Calculated properties

In₂GaAlN₄ [Cm, #8] (+1.6% (001) biaxial strain) was studied in PET-OMat-S (machine-learned potential), where its total energy per atom referenced to zero strain equals 5.404 meV/atom and its average in-plane stress (tensile positive) equals 3.974 GPa.

Within r2SCAN, CdHg₅S₆ [Pm, #6] (-2.25% (001) biaxial strain, out-of-plane dimension fixed) (remark: doubtful: it includes the strain energy of another functional's geometry) is found to have a total energy per atom referenced to zero strain of -2.157 meV/atom.

HfGeSi₄N₈ [Pm, #6] (+1.2% (001) biaxial strain) was studied in SevenNet-l3i5 (machine-learned potential), where its total energy per atom referenced to zero strain equals 3.250 meV/atom and its average in-plane stress (tensile positive) equals 3.605 GPa.

Within r2SCAN, AgInAsCl [P3m1, #156] (+2% (0001) biaxial strain, out-of-plane dimension fixed) is found to have a total energy per atom referenced to zero strain of 7.038 meV/atom and an average in-plane stress (tensile positive) of 1.918 GPa.

Within PBEsol, AlBN₂ [P3m1, #156] (-2.4% (0001) biaxial strain) is found to have a total energy per atom referenced to zero strain of 17.57 meV/atom and an average in-plane stress (tensile positive) of -14.83 GPa.

Within PET-OMat-S+D3(BJ) (machine-learned potential), ordered MoSe₁.₅Te₀.₅ [P3m1, #156] (+1.5% (0001) biaxial strain, out-of-plane dimension fixed) is found to have a total energy per atom referenced to zero strain of 5.998 meV/atom and an average in-plane stress (tensile positive) of 2.990 GPa.

Sr₂HfSnO₆ [I4/m, #87] ([110] axis strained uniaxially by -1%) was studied in r2SCAN, where its total energy per atom referenced to zero strain equals 1.103 meV/atom and its uniaxial stress (+ tensile, − compressive) equals -2.644 GPa.

Within PET-OMAD-S (machine-learned potential), m-HfO₂ (sheared by +1.8% between the [001] and [010] axes) is found to have a total energy per atom referenced to zero strain of 1.146 meV/atom and a shear stress of 1.812 GPa.

Within GFN1-xTB (tight binding), ordered In₀.₄Ga₀.₆As [R3m, #160] (+2% (0001) biaxial strain, out-of-plane dimension fixed) is found to have a total energy per atom referenced to zero strain of 7.538 meV/atom and an average in-plane stress (tensile positive) of 2.314 GPa.

ilmenite NiTiO₃ (+2.4% (0001) biaxial strain, out-of-plane dimension fixed) was studied in PET-OMat-S (machine-learned potential), where its total energy per atom referenced to zero strain equals 16.44 meV/atom and its average in-plane stress (tensile positive) equals 10.09 GPa.

Within LDA, Ge₂As₂Te₅ [P3̄m1, #164] ([112̄0] axis strained uniaxially by +1%) is found to have a total energy per atom referenced to zero strain of 0.582 meV/atom and a uniaxial stress (+ tensile, − compressive) of 0.800 GPa.

tetragonal Mo5Si3 [I4/mcm] (+0.5% biaxial strain in the (001) plane) was studied in MACE-MPA-0 (machine-learned potential), where its total energy per atom referenced to zero strain equals 1.223 meV/atom and its average in-plane stress (tensile positive) equals 2.708 GPa.

ordered Mg₀.₅Zn₀.₅O [R3̄m, #166] (-2.4% (0001) biaxial strain, out-of-plane dimension fixed) was studied in rigid-ion Morse (force field), where its total energy per atom referenced to zero strain equals 15.60 meV/atom and its average in-plane stress (tensile positive) equals -11.89 GPa.

Within PET-OMat-S (machine-learned potential), Cs₂InBiBrCl₅ [I4mm, #107] ([001] axis strained uniaxially by -0.75%) is found to have a total energy per atom referenced to zero strain of 0.162 meV/atom and a uniaxial stress (+ tensile, − compressive) of -0.184 GPa.

YScNb₂O₈ [P2, #3] (-1.5% (001) biaxial strain) was studied in MACE-MPA-0 (machine-learned potential), where its total energy per atom referenced to zero strain equals 4.123 meV/atom and its average in-plane stress (tensile positive) equals -3.524 GPa.

Within Buckingham (force field), TiO₂-II (-0.5% (001) biaxial strain) is found to have a total energy per atom referenced to zero strain of 0.641 meV/atom and an average in-plane stress (tensile positive) of -2.068 GPa.

Within PET-MAD-S 1.6+D3(BJ) (machine-learned potential), TiCl₄ [P2/c, #13] (-1.6% (001) biaxial strain) is found to have a total energy per atom referenced to zero strain of 1.076 meV/atom and an average in-plane stress (tensile positive) of -0.458 GPa.

Within SevenNet-l3i5 (machine-learned potential), SnSi₅Ge₆ [P3m1, #156] (+1.5% (0001) biaxial strain) is found to have a total energy per atom referenced to zero strain of 4.276 meV/atom and an average in-plane stress (tensile positive) of 1.916 GPa.

Fe₂Co₃PtNi₂ [Pmmm, #47] (-3% (001) biaxial strain) was studied in CHGNet 0.3.0 (machine-learned potential), where its total energy per atom referenced to zero strain equals 5.534 meV/atom and its average in-plane stress (tensile positive) equals -2.956 GPa.

zinc-blende ZnS [F4̄3m, #216] (sheared by +2.4% between the [001] and [110] axes) was studied in PBEsol, where its total energy per atom referenced to zero strain equals 1.669 meV/atom and its shear stress equals 1.164 GPa.

PbCdSeTe [R3m, #160] ([0001] axis strained uniaxially by +0.8%) was studied in LDA, where its total energy per atom referenced to zero strain equals 0.262 meV/atom and its uniaxial stress (+ tensile, − compressive) equals 0.391 GPa.

ScInN2 [R-3m] (-1.6% biaxial strain in the (0001) plane) was studied in PET-OMat-S (machine-learned potential), where its total energy per atom referenced to zero strain equals 7.966 meV/atom and its average in-plane stress (tensile positive) equals -6.643 GPa.

Within PET-OMat-S (machine-learned potential), EuGeN₂ [P3m1, #156] (+2% (0001) biaxial strain) is found to have a total energy per atom referenced to zero strain of 2.532 meV/atom and an average in-plane stress (tensile positive) of 0.729 GPa.

w-BN [P63mc] (+2% uniaxial strain along [1-100]) was studied in LDA, where its total energy per atom referenced to zero strain equals 6.559 meV/atom and its uniaxial stress (+ tensile, − compressive) equals 18.37 GPa.

Within AM05, Li₈HfO₆ [R3̄, #148] (-0.8% (0001) biaxial strain) (remark: doubtful: it includes the strain energy of another functional's geometry) is found to have a total energy per atom referenced to zero strain of 1.445 meV/atom.

Within LDA, MoSeTe [P-6m2] (-3% biaxial strain in the (0001) plane) is found to have a total energy per atom referenced to zero strain of 26.98 meV/atom and an average in-plane stress (tensile positive) of -6.862 GPa.

SrRuO₃ [Pnma, #62] (-1.2% (100) biaxial strain) was studied in PET-OMat-S (machine-learned potential), where its total energy per atom referenced to zero strain equals 2.768 meV/atom and its average in-plane stress (tensile positive) equals -3.053 GPa.

ordered Ge₀.₅Si₀.₅O₂ [I4̄, #82] (-1% (001) biaxial strain) was studied in PBEsol, where its total energy per atom referenced to zero strain equals 0.523 meV/atom and its average in-plane stress (tensile positive) equals -0.368 GPa.

2H-MoTe₂ ([112̄0] axis strained uniaxially by -1%) was studied in r2SCAN+rVV10, where its total energy per atom referenced to zero strain equals 1.055 meV/atom and its uniaxial stress (+ tensile, − compressive) equals -1.229 GPa.

α-GaPO4 [P3121] (+1.5% biaxial strain in the (0001) plane, other dimensions held) was studied in SevenNet-0+D3(BJ) (machine-learned potential), where its total energy per atom referenced to zero strain equals 1.433 meV/atom and its average in-plane stress (tensile positive) equals 1.138 GPa.

Pb₂TiSnO₆ [Pmm2, #25] (+1.5% (001) biaxial strain, out-of-plane dimension fixed) was studied in SevenNet-l3i5 (machine-learned potential), where its total energy per atom referenced to zero strain equals 5.559 meV/atom and its average in-plane stress (tensile positive) equals 4.135 GPa.

Within PBEsol, PbCaTi2O6 [R3m] (-2% biaxial strain in the (0001) plane) is found to have a total energy per atom referenced to zero strain of 10.69 meV/atom and an average in-plane stress (tensile positive) of -7.039 GPa.